DFT results

Q: What does mBEEF give for CdK₂S₄Sn (space group I4̄) (external pressure of 0.5 GPa)?
A: The volume is 29 Å³/atom.

Q: What does HSE06 give for Al₂CuRu (space group Fm3̄m)?
A: The bulk modulus is 173 GPa.